crystal & case & method & remark & result \\
\hline
surface reaction MoO(NH)(OH)(ads) → MoO(OH)N(ads) + H(ads) on the Mo/N-terminated (001) plane of β-Mo$_{2}$N & - & RPBE//rev-vdW-DF2 & - & activation barrier from the adsorbed reactant 0.91 eV \\
the reaction CNC(CH2)NC* → CH2CNC* + CN* on Ru(0001) & - & optB88-vdW//rev-vdW-DF2 & the same calculation in rev-vdW-DF2 missed its lab check & activation barrier from the adsorbed reactant 1.07 eV \\
MoOCl* → MoCl* + O* on the Si-terminated Mo$_{5}$Si$_{3}$(110) surface & - & RPBE//rev-vdW-DF2 & the saddle has no imaginary mode on a rigid slab; the top lies below the separated reactants or products & activation barrier from the adsorbed reactant -0.11 eV \\
the reaction Ti(NH3)I* → TiI* + NH3* on N/Ti-terminated TiN(100) & - & RPBE//rev-vdW-DF2 & - & activation barrier from the adsorbed reactant 0.59 eV \\
the reaction CHNH2* → CNH2* + H* on Hf/N-terminated HfN(100) & - & optB88-vdW//rev-vdW-DF2 & the same calculation in rev-vdW-DF2 missed its lab check; the program warned about an electronic state & activation barrier from the adsorbed reactant 1.27 eV \\
dissociation of adsorbed CH$_{2}$CHCH$_{2}$ into adsorbed CH$_{2}$CHCH and H on the Al/Co-terminated CoAl(110) surface & - & r2SCAN+rVV10//rev-vdW-DF2 & the same calculation in rev-vdW-DF2 missed its lab check; the slab's lower magnetic state isn't used & activation barrier from the adsorbed reactant 0.48 eV \\
the reaction cyclo[CH2CH2CH2CH2CH2]* → cyclo[CH2CH2CH2CH2CH]* + H* on Al/Rh-terminated RhAl(110) & - & rev-vdW-DF2 & this method missed its lab check & activation barrier from the adsorbed reactant 0.88 eV; energy of the transition state relative to the gas-phase reactant 0.29 eV \\
Ir(111): cyclo[CH$_{2}$CH$_{2}$CH$_{2}$CH$_{2}$CHCH]* → cyclo[CH$_{2}$CH$_{2}$CH$_{2}$CHCHCH]* + H* & - & RPBE//rev-vdW-DF2 & the reactant is unbound in this method, so this means little & activation barrier from the adsorbed reactant 0.50 eV \\
reaction Mo(C6H6)2* → Mo(cyclo[CCHCHCHCHCH])(C6H6)* + H* on Mo(111) & - & RPBE//rev-vdW-DF2 & the reactant is unbound in this method, so this means little & activation barrier from the adsorbed reactant 0.63 eV \\
SiF$_{2}$I$_{2}$(ads) → SiF$_{2}$I(ads) + I(ads) on Si-terminated RhSi(011) (MnP type, axes b < a < c) & - & optB88-vdW//rev-vdW-DF2 & the same calculation in rev-vdW-DF2 missed its lab check & activation barrier from the adsorbed reactant 0.13 eV; energy of the transition state relative to the gas-phase reactant -0.64 eV \\
reaction Cu(hfac)* → Cu(CF3C(O)CC(CF3)O)* + H* on Al-terminated θ-CuAl2(001) & hfac: hexafluoroacetylacetonate & rev-vdW-DF2 & this method missed its lab check; the barrier may be too low, as DFT didn't follow the whole path & activation barrier from the adsorbed reactant 2.15 eV \\
surface decomposition of W(OH)Cl$_{4}$* to WOCl$_{4}$* + H* on the Si termination of tetragonal-phase WSi$_{2}$(112) & - & RPBE//rev-vdW-DF2 & the surface itself rearranges; only an estimate, as no saddle converged & activation barrier from the adsorbed reactant 0.73 eV \\
the reaction AlHCl2* → AlCl2* + H* on Al-terminated RuAl(100) & - & r2SCAN+rVV10//rev-vdW-DF2 & the same calculation in rev-vdW-DF2 missed its lab check & activation barrier from the adsorbed reactant 1.37 eV; energy of the transition state relative to the gas-phase reactant -1.38 eV \\
the reaction CH3CH(CH3)NCCH2* → CH3C(CH3)NCCH2* + H* on Si-terminated NiSi2(111) & - & rev-vdW-DF2 & this method missed its lab check & activation barrier from the adsorbed reactant 0.89 eV; energy of the transition state relative to the gas-phase reactant -1.35 eV \\
dissociation of CO$_{2}$* into CO* and O* on Si-terminated hexagonal MoSi$_{2}$(10$\bar{1}$1) & - & RPBE//rev-vdW-DF2 & the reactant is unbound in this method, so this means little & activation barrier from the adsorbed reactant 0.23 eV \\
the reaction SiI3* → SiI2* + I* on Cu(111) & - & rev-vdW-DF2 & this method missed its lab check; the path may rise further; only an estimate, as no saddle converged; further bonds break past the saddle & activation barrier from the adsorbed reactant 0.00 eV \\
reaction Rh(EtCp)* → Rh* + (EtCp)* on Rh(211) & - & rev-vdW-DF2 & this method missed its lab check; an earlier saddle may be higher & activation barrier from the adsorbed reactant 0.59 eV \\
reaction NH* → H* + N* on N-terminated ε-TaN(10-11) & - & RPBE//rev-vdW-DF2 & - & activation barrier from the adsorbed reactant 1.62 eV \\
the reaction SiFCH3* → SiCH3* + F* on Ni/Si-terminated NiSi(111) & - & optB88-vdW//rev-vdW-DF2 & the same calculation in rev-vdW-DF2 missed its lab check & activation barrier from the adsorbed reactant 0.52 eV \\
SiClI* ⟶ SiI* + Cl* at the Si-terminated (011) facet of PtSi (lattice constants b < a < c) & - & RPBE//rev-vdW-DF2 & - & activation barrier from the adsorbed reactant 0.29 eV \\
Al/Ir-terminated IrAl(110): Al(Me-amd)(C$_{2}$H$_{5}$)* -> Al(C$_{2}$H$_{5}$)* + Me-amd* & Me-amd: N,N'-dimethylacetamidinate & RPBE//rev-vdW-DF2 & the saddle has no imaginary mode on a rigid slab & activation barrier from the adsorbed reactant 0.11 eV \\
reaction CoCp2* → Co(cyclo[CCHCHCHCH])(Cp)* + H* on Co/Si-terminated CoSi(100) precovered with 20.5 Co per nm² & 1.56 nm² cell & rev-vdW-DF2 & this method missed its lab check on clean surfaces' barriers; it may split as it lands & activation barrier from the adsorbed reactant 0.42 eV \\
dissociation of adsorbed Al(CH$_{3}$CH(CH$_{2}$)CH$_{3}$)3Cl into adsorbed Al(CH$_{3}$CH(CH$_{2}$)CH$_{3}$)3 and Cl on Al-terminated Al$_{3}$Ta(110) & - & RPBE//rev-vdW-DF2 & - & activation barrier from the adsorbed reactant 0.37 eV \\
the reaction SiCl3F* → SiCl3* + F* on Ru/Si-terminated CsCl-type RuSi(110) & - & r2SCAN+rVV10//rev-vdW-DF2 & the same calculation in rev-vdW-DF2 missed its lab check; the path may rise further; only an estimate, as no saddle converged & activation barrier from the adsorbed reactant 0.85 eV; energy of the transition state relative to the gas-phase reactant 0.37 eV \\
reaction Ni(CH2CHCH)(Cp)* → Ni(Cp)* + CH2CHCH* on Al/Ni-terminated NiAl(110) & - & rev-vdW-DF2 & this method missed its lab check & activation barrier from the adsorbed reactant 0.07 eV \\
the reaction Al(CH3CH(CH2)CH3)Br* → AlBr* + CH3CH(CH2)CH3* on Al-terminated γ-TiAl(110) & - & RPBE//rev-vdW-DF2 & - & activation barrier from the adsorbed reactant 0.44 eV \\
dissociation of adsorbed CH$_{3}$NC(CH$_{3}$)NCH$_{2}$ into adsorbed CH$_{3}$NC(CH$_{3}$)NCH and H on Co(0001) & - & r2SCAN+rVV10//rev-vdW-DF2 & the same calculation in rev-vdW-DF2 missed its lab check & activation barrier from the adsorbed reactant 0.26 eV; energy of the transition state relative to the gas-phase reactant -2.37 eV \\
CH$_{3}$N* → CH$_{2}$N* + H* on the Si-terminated CoSi$_{2}$(111) surface & - & optB88-vdW//rev-vdW-DF2 & the same calculation in rev-vdW-DF2 missed its lab check & activation barrier from the adsorbed reactant 0.71 eV \\
the reaction AlCl3I* → AlCl3* + I* on Al/Sc-terminated Al3Sc(111) & - & optB88-vdW//rev-vdW-DF2 & the same calculation in rev-vdW-DF2 missed its lab check & activation barrier from the adsorbed reactant 0.20 eV \\
reaction Ir(Cp)* → Ir(cyclo[CCHCHCHCH])* + H* on Si-terminated IrSi(011) (axes b < a < c) & - & RPBE//rev-vdW-DF2 & - & activation barrier from the adsorbed reactant 1.93 eV \\
CH$_{3}$CH$_{2}$CH$_{2}$C_ad → CH$_{3}$CH$_{2}$CHC_ad + H_ad on TiSi$_{2}$(021) (C49 phase, Si termination, axes b > c > a) & - & r2SCAN+rVV10//rev-vdW-DF2 & the same calculation in rev-vdW-DF2 missed its lab check & activation barrier from the adsorbed reactant 1.12 eV \\
surface reaction Si$_{3}$H$_{8}$(a) → SiH$_{3}$SiHSiH$_{3}$(a) + H(a) on the Si termination of TiSi(210) (unit cell axes b < c < a) & - & rev-vdW-DF2 & this method missed its lab check; an adsorbate has partly split; it probably has a faster way to split & activation barrier from the adsorbed reactant 0.51 eV \\